{"compound": "In2S", "space_group": "R-3m", "method": "r2SCAN+rVV10", "crystallographic density D_x [g cm⁻³]": 5.89, "energy relative to competing phases [meV atom⁻¹]": 84, "cohesive energy per atom [eV/atom]": 3.18, "DOS at E_F [per eV per atom]": 0.29, "observed": "In2S (phase not stated): density 5.87 g/cm³"}
{"compound": "hafnium zirconium nitride (Hf4ZrN4)", "space_group": "C2/m, #12", "method": "r²SCAN", "crystallographic density D_x [g cm⁻³]": 12.26, "energy relative to competing phases [meV atom⁻¹]": 66, "cohesive energy per atom [eV/atom]": 7.29, "DOS at E_F [per eV per atom]": 0.42}
{"compound": "Hf2N (dihafnium nitride)", "space_group": "Pnnm, #58", "method": "r²SCAN", "crystallographic density D_x [g cm⁻³]": 13.41, "energy relative to competing phases [meV atom⁻¹]": 5, "cohesive energy per atom [eV/atom]": 7.19, "DOS at E_F [per eV per atom]": 0.38}
{"compound": "Cd8Si9Sb15", "space_group": "C2, #5", "system": "no spin", "method": "HSEsol", "crystallographic density D_x [g cm⁻³]": 5.36}
{"compound": "Ti7VO16", "space_group": "Immm", "method": "r2SCANh", "crystallographic density D_x [g cm⁻³]": 4.34, "energy relative to competing phases [meV atom⁻¹]": 19}
{"compound": "strontium manganese fluoride (SrMn23F48)", "space_group": "P1, #1", "method": "r2SCAN+U", "crystallographic density D_x [g cm⁻³]": 3.99, "energy relative to competing phases [meV atom⁻¹]": 8}
{"compound": "La-Yb-Hf-Ir compound La8YbHf15Ir16", "space_group": "P-4m2, #115", "method": "r²SCAN", "crystallographic density D_x [g cm⁻³]": 12.97, "energy relative to competing phases [meV atom⁻¹]": 13, "cohesive energy per atom [eV/atom]": 6.95, "DOS at E_F [per eV per atom]": 0.88}
{"compound": "Y3Mg", "space_group": "P63/mmc", "method": "r²SCAN", "crystallographic density D_x [g cm⁻³]": 3.95, "energy relative to competing phases [meV atom⁻¹]": 57, "cohesive energy per atom [eV/atom]": 3.52, "DOS at E_F [per eV per atom]": 1.04}
{"compound": "C6O3N6", "space_group": "P21", "method": "r2SCAN+rVV10", "crystallographic density D_x [g cm⁻³]": 1.81, "energy relative to competing phases [meV atom⁻¹]": 736, "cohesive energy per atom [eV/atom]": 5.27}
{"compound": "Bi7Se10", "space_group": "R3", "system": "no spin", "method": "r2SCAN+rVV10", "crystallographic density D_x [g cm⁻³]": 7.44, "cohesive energy per atom [eV/atom]": 3.02}
{"compound": "zirconium molybdenum oxide (Zr7MoO16)", "space_group": "P1, #1", "method": "r²SCAN", "crystallographic density D_x [g cm⁻³]": 6.08, "energy relative to competing phases [meV atom⁻¹]": 48, "cohesive energy per atom [eV/atom]": 7.28}
{"compound": "Na2Ga2GeS6", "space_group": "Fdd2", "method": "r²SCAN", "crystallographic density D_x [g cm⁻³]": 2.86, "energy relative to competing phases [meV atom⁻¹]": -28, "cohesive energy per atom [eV/atom]": 3.63, "observed": "density 2.944 g/cm³ (orthorhombic, calculated from X-ray cell)"}
{"compound": "CaCu16Hg7Ge8S32", "space_group": "Cm, #8", "system": "no spin", "method": "r2SCANh", "crystallographic density D_x [g cm⁻³]": 5.28}
{"compound": "Po(NS)(NS2)7(AsF6)8", "space_group": "Cm, #8", "method": "rev-vdW-DF2", "crystallographic density D_x [g cm⁻³]": 2.96, "energy relative to competing phases [meV atom⁻¹]": 106}
{"compound": "thallium barium oxide (Tl2BaO2)", "space_group": "R-3m, #166", "method": "r2SCAN+rVV10", "crystallographic density D_x [g cm⁻³]": 8.63, "energy relative to competing phases [meV atom⁻¹]": 28, "cohesive energy per atom [eV/atom]": 4.08}
{"compound": "cobalt germanide (Co2Ge3)", "space_group": "C2/c, #15", "method": "r²SCAN", "crystallographic density D_x [g cm⁻³]": 7.61, "energy relative to competing phases [meV atom⁻¹]": 99, "cohesive energy per atom [eV/atom]": 4.20, "DOS at E_F [per eV per atom]": 0.34}